Calculations on the nearest metal to an H on metal at an O vacancy holding one H (charge +1) in amorphous Ga2O3 with r2SCAN ΔSCF (remark: not checked against measurements; a learned potential made the glass; without the cell's charged background, about 0.2 eV higher per unit of positive charge; some sites include a lasting rearrangement of the glass) yield an average Ga 2p chemical shift at 24 gallium sites from the mean gallium binding energy in the defect-free film of 0.16 eV, a lowest shift in Ga 2p core-electron binding energy (ΔCEBE) among 24 gallium sites, measured from the gallium mean in the defect-free film of -0.32 eV, a Ga 2p binding energy minus its mean over Ga atoms in the defect-free film, highest of 24 sites where the atom in question is Ga of 0.62 eV, a ΔEB(Ga 2p) averaged over the 14 sites with a first coordination shell of 3 O and 1 H, measured from the mean Ga value in the film without defects of 0.12 eV and a ΔEB(Ga 2p) averaged over the 10 sites with a first coordination shell of 4 O and 1 H, measured from the mean Ga value in the film without defects of 0.21 eV.

Calculations on a Ga atom (neighbours O at 1.84, 1.94, 1.95, 1.99 and 2.11 Å; nearest metal Zn at 2.90 Å) in amorphous Ga-Zn-O with Ga:Zn = 1:5 (defect-free, melt-quenched sample 3) with HSE06 ΔSCF on r2SCAN geometries (remark: not checked against measurements; a learned potential made the glass) yield a Ga 2p core-level shift (CLS) from the mean Ga binding energy in the pristine film of 0.11 eV.

Calculations on a Ga atom (with a share of the trapped electrons; neighbours O at 1.88, 1.94 and 1.96 Å; nearest metal Ga at 2.59 Å; 1.41 Å from the defect) at an O vacancy (charge 0; the missing O was bonded to 3 Ga and 1 Zn; nearest metals Ga at 1.4 Å, Ga at 1.8 Å, Ga at 2.4 Å, Zn at 2.5 Å and Ga at 3.7 Å) in amorphous In-Ga-Zn-O (In:Ga:Zn = 1:4:1) with r2SCAN ΔSCF (remark: not checked against measurements; a learned potential made the glass) yield a Ga 2p core-level shift (CLS) from the mean Ga binding energy in the pristine film of -0.74 eV.

Calculations on a Ga atom (neighbours O at 1.83, 1.84 and 1.86 Å; H at 1.54 Å; nearest metal In at 2.94 Å; 1.54 Å from the defect) at an O vacancy with one H 3.4 Å away (charge -1; as H on metal; the missing O was bonded to 2 In, 1 Ga and 1 Zn; the metals nearest to the vacant site are In at 1.9 Å, In at 1.9 Å, In at 2.5 Å, Zn at 2.5 Å and Ga at 3.3 Å) in amorphous In-Ga-Zn-O (In:Ga:Zn = 3:1:1) with r2SCAN ΔSCF (remark: not checked against measurements; a learned potential made the glass; metals trap two of the electrons, and in HSE06 such forms are almost never as stable as charge +1; without the cell's charged background, about 0.2 eV higher per unit of positive charge) yield a Ga 2p core-level shift (CLS) from the mean Ga binding energy in the pristine film of -0.61 eV.

With LAK ΔSCF on r2SCAN geometries, we obtain for a Ga atom (neighbours O at 1.81, 1.83, 1.91 and 1.95 Å; nearest metal Zn at 2.96 Å; 3.86 Å from the defect) at interstitial H (charge +1; as a hydroxyl; nearest metals Ga at 2.3 Å, Ga at 2.4 Å, Zn at 2.5 Å, Zn at 2.9 Å and Ga at 3.1 Å) in amorphous In-Ga-Zn-O (In:Ga:Zn = 1:3:2) (remark: not checked against measurements; a learned potential made the glass; includes a lasting rearrangement of the glass; without the cell's charged background, about 0.2 eV higher per unit of positive charge) a Ga 2p core-level shift (CLS) from the mean Ga binding energy in the pristine film of 0.36 eV.

With LAK ΔSCF on r2SCAN geometries, we obtain for a Ga atom (with a share of the trapped electrons; neighbours O at 1.83, 1.90 and 1.90 Å; nearest metal In at 2.59 Å; 2.18 Å from the defect) at an O vacancy (charge 0; the missing O was bonded to 2 In, 1 Ga and 1 Zn; nearest metals In at 1.9 Å, Ga at 2.2 Å, Zn at 2.4 Å, In at 2.8 Å and Ga at 3.5 Å) in amorphous In-Ga-Zn oxide (In:Ga:Zn = 2:3:1) (remark: not checked against measurements; a learned potential made the glass) a Ga 2p core-level shift (CLS) from the mean Ga binding energy in the pristine film of -1.12 eV.

With HSE06 ΔSCF on r2SCAN geometries, we obtain for a Ga atom (neighbours O at 1.81, 1.91, 1.92, 2.02 and 2.02 Å; nearest metal Zn at 2.82 Å) in amorphous Ga-Zn-O with Ga:Zn = 1:1 (defect-free, melt-quenched sample 3) (remark: not checked against measurements; a learned potential made the glass) a Ga 2p core-level shift (CLS) from the mean Ga binding energy in the pristine film of -0.11 eV.

With r2SCAN ΔSCF on HSE06 geometries, we obtain for a Ga atom (bonded to 4 O at 1.83 to 1.90 Å; 2.4 Å from the defect's centre; 6.0 Å into the amorphous InGaZnO4 from the other interface) at an O vacancy with added H (charge +3; 6.3 Å into the amorphous InGaZnO4 from the interface) in a stack of amorphous SiO2 film on amorphous InGaZnO4 (remark: atoms' shifts narrowly missed their lab check; one small model of the interface; includes a wider rearrangement of the stack; an unsure alignment; atoms move off their sites; the passivant doesn't stay bonded at the defect) a change in the same atom's Ga 2p binding energy on introducing the defect of 0.91 eV.

Calculations on a Ga atom (with a share of the trapped electrons; neighbours O at 1.88, 1.96, 2.00 and 2.22 Å; nearest metal In at 2.86 Å; 1.57 Å from the defect) at an O vacancy with one H 2.1 Å away (charge -1; as H on metal; the missing O was bonded to 2 In and 1 Ga; the metals nearest to the vacant site are Ga at 1.6 Å, In at 2.0 Å, In at 2.2 Å, In at 3.7 Å and Ga at 3.7 Å) in amorphous In-Ga-O with In:Ga = 1:1 with r2SCAN ΔSCF (remark: not checked against measurements; a learned potential made the glass; it may ionize in a larger cell; metals trap two of the electrons, and in HSE06 such forms are almost never as stable as charge +1; without the cell's charged background, about 0.2 eV higher per unit of positive charge) yield a Ga 2p core-level shift (CLS) from the mean Ga binding energy in the pristine film of -0.88 eV.

With HSE06 ΔSCF on r2SCAN geometries, we obtain for the Be_Ga defect in cubic gallium antimonide (charge -1, atom: Ga with 4 Sb at 2.65 to 2.67 Å, 4.3 Å from the defect) (remark: such values missed their lab check, which had only other elements; one k-point can split like atoms by about 0.3 eV) a Ga 2p core-level shift relative to the perfect crystal of -0.22 eV.

With HSE06 ΔSCF on r2SCAN geometries, we obtain for a Ga atom (neighbours O at 1.78, 1.90 and 1.97 Å; H at 1.54 Å; nearest metal Ga at 2.94 Å; 1.54 Å from the defect) at an O vacancy with one H 4.3 Å away (charge +1; as H on metal; the missing O was bonded to 1 In and 2 Ga; the metals nearest to the vacant site are Ga at 1.9 Å, In at 2.0 Å, Ga at 2.3 Å, In at 2.9 Å and Ga at 3.5 Å) in amorphous In-Ga-O with In:Ga = 1:2 (remark: not checked against measurements; a learned potential made the glass; without the cell's charged background, about 0.2 eV higher per unit of positive charge) a Ga 2p core-level shift (CLS) from the mean Ga binding energy in the pristine film of -0.05 eV.

With r2SCAN ΔSCF on HSE06 geometries, we obtain for a Ga atom (bonded to 4 N at 1.95 to 1.97 Å; 3.5 Å from the defect's centre; 3.9 Å into the Al0.25Ga0.75N from the interface at the N face (000-1) of Al0.25Ga0.75N) at interstitial H (charge +1; 5.1 Å into the Al0.25Ga0.75N from the interface at the N face (000-1) of Al0.25Ga0.75N) in a stack of SiO2/Al0.25Ga0.75N (polar faces) (remark: atoms' shifts narrowly missed their lab check; one small model of the interface) an EB(Ga 2p) − ⟨EB⟩(Ga 2p inside defect-free Al0.25Ga0.75N) of 0.37 eV.